First-principles data

ωB97M-V/C-PCM//B3LYP-D4 gives the aqueous oxidation of the Si-Si bond of SiHF2-SiH3 (a cluster model of silicon) by HO2⁻ (3 further explicit waters, etchant at 1 mol/L, multistep oxidation) (remark: this method missed its lab check) a ΔG of the product complex vs. separated reactants (25 °C) of -611.1 kJ mol⁻¹. transition-state theory on rev-vdW-DF2//r²SCAN+rVV10 predicts that the reaction [C5H5N]* + Ru(dmbd)(CO)3 → [C5H5N]Ru(dmbd)(CO)2* + CO (Ru(dmbd)(CO)3 = tricarbonyl(2,3-dimethylbutadiene)ruthenium) at a full inhibitor layer of pyridine (bound by pyridine → pyridine*; 2.5 per nm²) on pristine Ru(0001) (1.57 nm² slab cell, gas phase at 10 Pa) (remark: not checked against measurements; from a constrained structure, not a true saddle; with estimated vibrations) has a log10 of the net rate per site in s⁻¹ at 150 °C, ignoring competing reactions of -16.1, a log10 of the net rate per site in s⁻¹ at 250 °C, ignoring competing reactions of -13.6 and a log10 of the net rate per site in s⁻¹ at 350 °C, ignoring competing reactions of -11.8. RPBE on r²SCAN+rVV10 geometries predicts that one Zn atom on a free-standing pristine WSe2 monolayer with the trigonal prismatic 1H structure (remark: not checked against measurements) has an E_b for penetration through the sheet, from the landing site of 4.67 eV. harmonic transition-state theory on r²SCAN+rVV10//rev-vdW-DF2 gives *WO2 → *WO + *O over W(110) (remark: the same calculation in rev-vdW-DF2 missed its lab check on barriers) a log₁₀ of the forward rate constant k_f (s⁻¹) at 200 °C of 4.0, a log₁₀ of the forward rate constant k_f (s⁻¹) at 300 °C of 5.5, a log₁₀ of the forward rate constant k_f (s⁻¹) at 400 °C of 6.6, a base-10 logarithm of the per-site reverse rate constant in s⁻¹ at 300 °C and unit coverages of 6.9 and a base-10 logarithm of the reactive sticking coefficient at 300 °C of 0.0. r²SCAN gives an O atom (bonded to 1 In and 2 Ga; 3.81 Å from the defect) at interstitial H (charge -1; as a hydroxyl; nearest metals Ga at 2.4 Å, In at 2.7 Å, Ga at 2.7 Å, In at 2.9 Å and Ga at 3.2 Å) in a-InGaZnO4 (cooling rate 3 K/ps) (remark: such values missed their lab check; a learned potential made the glass; it may ionize in a larger cell; metals trap two of the electrons, and in HSE06 such forms are almost never as stable as charge +1) a ¹⁷O NMR quadrupolar coupling parameter C_Q of 5.45 MHz and an EFG asymmetry parameter η of 0.86. rev-vdW-DF2 predicts that (CH3)3CN/Mo(110) (slab cell with a surface area of 1.12 nm²) (remark: a forced packing, past saturation) has a work function for an areal density of 4.5 adsorbates per nm² of 3.09 eV and a mean Bader partial charge summed over each adsorbate, at 4.5 adsorbates per square nanometer of -0.92 e. transition-state theory on rev-vdW-DF2//r²SCAN+rVV10 gives the reaction O-H* + HfCp(NMe2)3 → O-Hf(C5H5)(NMe2)2* + HNMe2 (HfCp(NMe2)3 = (cyclopentadienyl)tris(dimethylamido)hafnium) at a full inhibitor layer of methanesulfonic acid (bound by MeSO3H + OH* → CH3SO3* + H2O; 3.4 per nm²), less one molecule per cell, on a-SiO2 (4.1 OH/nm²) (1.45 nm² slab cell, gas phase at 10 Pa) (remark: not checked against measurements; an unconfirmed saddle; one patch of a glass that a learned potential made; the slab has a lower form; with estimated vibrations) an Arrhenius activation energy referenced to the adsorbed state at 250 °C of 0.66 eV, a lg(k/s⁻¹) for the reaction starting from the adsorbed state, 250 °C of 3.0 and a log10 of the reaction probability per impingement at T = 250 °C of -10.6. DD-PBE0 on r²SCAN geometries gives an extra Co atom in amorphous GeSe2 (charge 0, mean over cells) (remark: not checked against measurements; a learned potential made the glass; charge or spin leaves the guest in some cells; the guest binds to a flaw of the glass in some cells; an electronic state is unsure) a diffusion barrier for 10 Å of travel starting at the global-minimum site of 1.68 eV. HSE06 on r²SCAN+rVV10 geometries predicts that a free-standing (110) film of 4 cation layers cut from rutile (P42/mnm) TiO2 (at +2% biaxial strain, bare) (remark: not checked against measurements; the k-mesh can miss a band edge) has an E_vac − E_CBM(bulk) averaged over both faces of 4.64 eV. detailed balance with unit sticking on optB88-vdW//rev-vdW-DF2 gives HBr adsorbed on Al-terminated γ-TiAl(110) (remark: the same calculation in rev-vdW-DF2 missed its lab check on binding energies) a log10 of the desorption rate constant in s⁻¹ at 200 °C of 11.2, a log10 of the desorption rate constant in s⁻¹ at 300 °C of 11.7 and a log10 of the desorption rate constant in s⁻¹ at 400 °C of 12.0. RPBE gives a N_{i} center in Al4Ca (I4/mmm) (remark: not checked against measurements) a ΔE_f relative to the most stable N site (Al-rich limit set by E_f = 0 for a native defect) of 0.00 eV, a ΔE_f relative to the most stable N site (Ca-rich limit set by E_f = 0 for a native defect) of 0.09 eV and a formation energy relative to the most stable N site, at the midpoint of the chemical potential range of 0.00 eV. r²SCAN predicts that a nearest-neighbor F_{O}–F_{O} pair in alpha-Al2O3 (in the q = -2 charge state) (remark: such values missed their lab check, which had only other elements) has an initial-state Al 2p core-level shift ΔE_B with respect to the perfect crystal for the atom at 1.7 Å from the defect centre of -1.86 eV, an initial-state Al 2p core-level shift ΔE_B with respect to the perfect crystal for the atom at 1.8 Å from the defect centre of -0.84 eV, an initial-state Al 2p core-level shift ΔE_B with respect to the perfect crystal for the atom at 1.9 Å from the defect centre of -0.12 eV, an initial-state Al 2p core-level shift ΔE_B with respect to the perfect crystal for the atom at 2.3 Å from the defect centre of -1.39 eV, an initial-state Al 2p core-level shift ΔE_B with respect to the perfect crystal for the atom at 2.6 Å from the defect centre of -0.25 eV and an initial-state Al 2p core-level shift ΔE_B with respect to the perfect crystal for the atom at 3.2 Å from the defect centre of -0.59 eV. optB88-vdW//rev-vdW-DF2 predicts that the (210) face of CoSi (P213) (outer planes as cut: CoSi/CoSi/CoSi/Si at depths of 0.0/1.4/1.6/1.7 Å) (remark: not checked against measurements) has a work function Φ of 4.64 eV. In experiments on CoSi (P213), the work function is 4.87 eV (polycrystal). HSE06 on r²SCAN+rVV10 geometries predicts that wurtzite-phase Al0.67Sc0.33N in which phosphorus occupies 8.33% of the anion positions (0 GPa, one Al32Sc16P4N44 quasirandom supercell, spatially uniform +P to −P switching through P6_3/mmc) (remark: not checked against measurements) has a barrier height for polarization switching of 193.2 meV per formula unit. HSE06 + Boltzmann transport with a constant mean free path predicts that Ba5Al5Pb (P-6m2) (cell and coordinates from the r²SCAN meta-GGA) (remark: not checked against measurements) has a Δρ_⊥/ρ_0 (orbital, averaged over three axes, Bλ = 100 T·nm) of 1.1 %, a Δρ_⊥/ρ_0 (orbital, averaged over three axes, Bλ = 1000 T·nm) of 28 %, a three-axis-averaged longitudinal orbital magnetoresistance at Bλ = 100 T·nm of 0.18 % and a three-axis-averaged longitudinal orbital magnetoresistance at Bλ = 1000 T·nm of 2.9 %. r²SCAN-D4//PBE0-D3(BJ) gives the gas-phase reaction Ti(OMe)4(CO) → Ti(OMe)4 + CO (remark: not checked against measurements; a ligand is only loosely held) a bond dissociation enthalpy, ΔH_298 of 6.6 kJ mol⁻¹. transition-state theory on RPBE//r²SCAN+rVV10 predicts that the reaction Si2H6(g) → SiH3* + SiH3* (dissociative adsorption; SiH3 goes to the Ge adatom and SiH3 to the Ge rest atom) at an adatom and the nearest rest atom (bare Ge and bare Ge) on clean Ge(111)-(2×2) adatom reconstruction (in-plane supercell area 1.66 nm²) (remark: r2SCAN+rVV10 missed its lab check on barriers) has a log10 of the number of barrier crossings per second per free site from the gas at 1 Torr, 300 °C of -8.1, a log10 of the number of barrier crossings per second per free site from the gas at 1 Torr, 400 °C of -6.5 and a log10 of the number of barrier crossings per second per free site from the gas at 1 Torr, 500 °C of -5.4. ωB97M-V/C-PCM//B3LYP-D4 predicts that the aqueous cleavage of the Si-O bond of Si(OSiH3)(OH)2-OSiH3 (a cluster model of SiO2) by HF with acetic acid (3 further explicit waters, etchant at 1 mol/L, its parts already together, associative path) (remark: this method missed its lab check) has an effective activation Gibbs energy at 25 °C (maximum rise above the lowest preceding minimum, reactants included) of 64.1 kJ mol⁻¹ and a log10(k_Eyring/s⁻¹) per bond at 25 °C with 1 mol/L pre-associated etchant of 1.6. r²SCAN+rVV10 predicts that atomic oxygen adsorbed on the clean (110) facet of Nb (coverage of 0.81 nm⁻²) has a deformation energy of the surface of 0.28 eV, an E_int between the deformed adsorbate and surface of -8.27 eV, a nonlocal dispersion component of E_ads of -0.08 eV, a change in zero-point vibrational energy on adsorption of 0.07 eV and a highest harmonic vibrational frequency of the adsorbate of 501 cm⁻¹. transition-state theory with Eckart tunneling on PBE0-D3(BJ)//ωB97X-D3(BJ) predicts that Co(CO)2(NO) + N2O → CoO(CO)2(NO) + N2 (O transfer, gas phase) (remark: the same calculation in ωB97M-V missed its lab check on rates; spin-contaminated; a lower saddle may exist; one step's saddle wasn't found in DFT; needs a change of spin, so may be far slower) has a log10 of the triplet-channel high-pressure limiting rate coefficient in cm³ molecule⁻¹ s⁻¹ at 100 °C of -29.6, a log10 of the triplet-channel high-pressure limiting rate coefficient in cm³ molecule⁻¹ s⁻¹ at 200 °C of -26.0, a log10 of the triplet-channel high-pressure limiting rate coefficient in cm³ molecule⁻¹ s⁻¹ at 300 °C of -23.6 and a log10 of the triplet-channel high-pressure limiting rate coefficient in cm³ molecule⁻¹ s⁻¹ at 400 °C of -21.8. PBEsol predicts that an O vacancy in a stack of amorphous HfO2 between Ru(0001) electrodes (3.3 Å from the electrode's outer plane at interface 1, in the amorphous HfO2, at a site bonded to 3 Hf, 10.5×10¹³ per cm²) (remark: one site in one model) has an electrons donated by the defect to the electrode (Bader) of 0.64. B2GP-PLYP-D3(BJ)//ωB97X-D3(BJ) gives the gas-phase dissociative electron attachment e⁻ + ZnEt(NEtMe) → Zn(NEtMe)⁻ + C2H5 (remark: not checked against measurements) a thermodynamic threshold (T = 0 K) of 1.63 eV. ωB97M-V//PBE0-D3(BJ) in PySCF gives the gas-phase reaction Ti(NEtMe)(OMe)3 → Ti(OMe)3 + NEtMe (remark: not checked against measurements; unsure, as CCSD(T) disagrees) a bond dissociation enthalpy, ΔH_298 of 270.3 kJ mol⁻¹. r²SCAN predicts that H-doped Σ7 (321)[-111] symmetric tilt grain boundary in fcc Rh (one impurity atom per 0.81 nm²) (remark: not checked against measurements; the host has moments that may be an artifact) has a solute energy at the most stable free-surface site on either side of the fracture, relative to interstitial solution in bulk Rh (negative = segregates) of -0.92 eV.